Computed values

formula & space group & system & method & remark & result \\
\hline
cyclododecasulfur (elemental sulfur) & - & ε_biax = +1.6% in the (010) plane & evGW0@r2SCAN & - & computed minimum direct band gap 4.065 eV \\
Bi2Ba3As4 & C2/c & fixed Ba3Bi2P4 cell & hybrid DFT (HSE06) & doubtful: the k-points may have missed a band edge, or a crossing of bands & computed minimum direct band gap 0.255 eV \\
GaCuSi2O6 & R3 & at 20 gigapascals & DFT-LDA & - & computed minimum direct band gap 1.483 eV \\
Cd2Cu2Cs2Se3S & Cm & - & mBJ & - & computed minimum direct band gap 2.358 eV \\
AlIn2Sb2As & Cm & - & TPSSh & - & computed minimum direct band gap 0.704 eV \\
fergusonite lutetium orthoniobate & - & [010] axis strained uniaxially by -2% & hybrid DFT (HSE06) & - & computed minimum direct band gap 5.432 eV; directional harmonic mean hole mass ⟨1/m_h*⟩⁻¹ 1.694 m_0; strain energy 3.243 meV per atom; uniaxial stress (tension positive) -4.448 GPa \\
Cs3Rb2CuSbAs & R3m & - & PBEsol+D3(BJ) & - & computed minimum direct band gap 1.007 eV \\
LuNaTe2 & R-3m & - & DFT (r2SCAN) & - & computed minimum direct band gap 2.740 eV \\
rhombohedral MoLu6O12 & - & - & hybrid DFT (HSE06) & - & computed minimum direct band gap 3.725 eV; polycrystalline shear modulus in the Voigt-Reuss-Hill approximation 70.52 GPa; modulus of elasticity (Hill average) 184.5 GPa; C11 246.4 GPa; C12 130.4 GPa; C13 100.9 GPa \\
HgZnMg4As4 & P3m1 & [0001] axis strained uniaxially by -1.5% & TASK & - & computed minimum direct band gap 1.111 eV \\
LiAs3O8 & C2/m & - & PBEsol+U & - & computed minimum direct band gap 1.534 eV \\
C4H15B11Br6Si & P-1 & - & PBEsol+D3(BJ) & - & computed minimum direct band gap 3.716 eV \\